Computed values

1. Mo→Al substitution (Mo in place of Al) at the Σ3 (111)[1-10] symmetric tilt GB in CsCl-structure RuAl, Γ = 1/0.62 atoms/nm²: DFT-PBEsol (remark: not checked against measurements) E_seg at the most stable segregation site, relative to a substitutional site in bulk RuAl (negative if bound) 0.45 eV
2. the gas-phase ion-pair formation e⁻ + SiMe2(nPr) → SiMe(nPr)⁺ + CH3⁻ + e⁻: ωB97M-V//ωB97X-D3(BJ) (remark: not checked against measurements) reaction threshold energy from thermochemistry at 0 K 9.98 eV
3. low-density a-InGaZnO4 (ρ = 4.75 g/cm³), 96 O atoms, non-defective cell, melt-quench realization 4: DFT (r2SCAN) (remark: not checked against measurements; a learned potential made the glass) mean initial-state 1s binding energy of the 3 O atoms bound to 3 In minus that of all O atoms -0.25 eV, mean initial-state 1s binding energy of the 11 O atoms bound to 1 In and 2 Ga minus that of all O atoms 0.09 eV, mean initial-state O 1s BE shift from the all-site mean for the 20 sites with 1 In, 1 Ga and 1 Zn nearest neighbours -0.08 eV, mean initial-state 1s binding energy of the 4 O atoms bound to 1 In and 2 Zn minus that of all O atoms -0.19 eV
4. Si-site-doped SiGe (F-43m) with 3.7×10²⁰ Ga atoms per cm³ (1.56% of that sublattice), ordered alloy supercell, periodic charge-neutral doping, pristine r2SCAN lattice constants, SOC not included: LAK on r²SCAN geometries (remark: not checked against measurements) calculated band gap Eg of the undoped host 1.111 eV
5. gaseous RuMeF2, name: difluoro(methyl)ruthenium: CCSD(T)//ωB97X-D3(BJ) (remark: not checked against measurements; a ground state's spin is unsure) IE_ad 9.64 eV
6. gas-phase dissociative electron attachment e⁻ + BMe(NH3) → B(NH3)⁻ (as loosely held pieces) + CH3: r²SCAN-D4//ωB97X-D3(BJ) (remark: not checked against measurements) reaction threshold energy from thermochemistry at 0 K -0.09 eV
7. gaseous HfCl3(NiPr2), name: trichloro(diisopropylamido)hafnium: ωB97X-D3(BJ) zero-point energy 5.436 eV
8. H-passivated Si0.5Ge0.5(100)-2×1 (1 H/dimer atom) at an added O coverage of 0.8 atoms nm⁻², removal of one surface atom as SiO(g), cell area 1.23 nm²: r²SCAN+rVV10 (remark: not checked against measurements; a rebuilt layer, which a real surface needn't reach; an upper bound; one random arrangement of the alloy) removal energy of the most easily removed site found, with surface species providing any ligands 4.85 eV
9. aqueous cleavage of the Hf-O bond of Hf(OH)3-OTi(OH)3 (a cluster model of doped or mixed HfO2) by HF, 3 additional explicit water molecules, 1 M etchant, pathway in which the metal first binds the incoming group: ωB97M-V/SMD//B3LYP-D4 (remark: this method missed its lab check; includes the metal's uptake of water; the metal may hold too few waters; forms with a further bridge, which can be much lower, were left out) electronic energy of the post-reactive complex measured from the reactants at infinite separation -143.2 kJ mol⁻¹
10. the reaction Al(CH3)3* → Al(CH3)2* + CH3* on Al-terminated θ-CuAl2(001) precovered with 2.2 acac per nm², 1.83 nm² cell, acac: acetylacetonate: rev-vdW-DF2 (remark: this method puts whole depositions too far uphill; the surface itself rearranges; the layer rearranges into a higher form than its reference, and a lower one may exist; the layer has a lower arrangement that the search missed) ΔrE for separately adsorbed species -0.57 eV
11. H-covered 4H-SiC(0001), reaction NH3(g) + H* → NH2* + H2(g) (exchange with a surface group; the two bonds swap partners) at a surface Si atom, 0.98 nm² cell: transition-state theory on rev-vdW-DF2//r²SCAN+rVV10 (remark: not checked against measurements) common logarithm of the barrier-crossing frequency per free site, in s⁻¹, from the gas at 1 Torr and 1100 °C -2.7, common logarithm of the barrier-crossing frequency per free site, in s⁻¹, from the gas at 1 Torr and 1350 °C -1.9, common logarithm of the barrier-crossing frequency per free site, in s⁻¹, from the gas at 1 Torr and 1600 °C -1.2
12. 7 at.% F-doped silica glass (SiOF) modeled as Si36F8O68, reaction Si-F + HF → Si-F + HF of one molecule with one Si-F bond, at one 1.59 Å bond picked for a low product, with the attacked Si bonded to 1 F and 3 O, and the leaving F to 1 Si, in the product: r²SCAN+rVV10 (remark: the glass is a bond-switching model) Bader atomic charge Q of the attacked silicon centre 3.27 e, Bader charge of the fluorine from the molecule -0.85 e
13. Σ5 (001) twist grain boundary in C11b WSi2: RPBE (remark: not checked against measurements; a lower structure may exist; the cut leaves faces that lie above the crystal's plain ones) work of separation, W_sep 2.91 J m-2
14. HCl-mediated Al–Sb bond scission in the AlSb model cluster Al(OH)2(H2O)-SbH2 in water, 3 additional explicit water molecules, 1 M preassociated etchant, incoming ligand binds to the metal first: LC-ωPBE-D3(BJ)/SMD//B3LYP-D4 (remark: this method missed its lab check; includes the metal's uptake of water; the metal may hold too few waters) Gibbs energy change ΔG for forming the prereaction complex from the separated reactants at 25 °C -14.8 kJ mol⁻¹, G(TS1) − G(separated reactants) for Al–Cl formation at 25 °C -5.7 kJ mol⁻¹, Gibbs energy change at 25 °C from the separated reactants to the first intermediate (bond uncleaved, metal bearing a new group other than water) -30.5 kJ mol⁻¹, ΔG of TS2 vs. separated reactants (Al–Sb cleavage, 25 °C) 11.6 kJ mol⁻¹, Gibbs energy of the second intermediate relative to the separated reactants (with the bond broken and a new group other than water on the metal, 25 °C) -3.5 kJ/mol, ΔG(TS3, H transfer) vs. separated reactants at 25 °C -3.6 kJ mol⁻¹
15. bare Rh(111), O atom (in CHO2; bonded to C, and to Rh of the surface) of reacted HCOOH (split into CHO2 (on Rh) and H (on Rh)), coverage 1.01 per nm²: RPBE ΔSCF on r²SCAN+rVV10 geometries (remark: other products may be lower) O 1s core-electron binding energy (CEBE) from EF on a scale anchored to one measured line 530.95 eV
16. gas-phase reaction BiMe2 → BiMe + Me: a collision-limit estimate on ωB97M-V//PBE0-D3(BJ) (remark: not checked against measurements) log10 of an upper bound on the high-pressure rate constant in s⁻¹ at 200 °C -1.5, log10 of an upper bound on the high-pressure rate constant in s⁻¹ at 300 °C 1.8, log10 of an upper bound on the high-pressure rate constant in s⁻¹ at 400 °C 4.0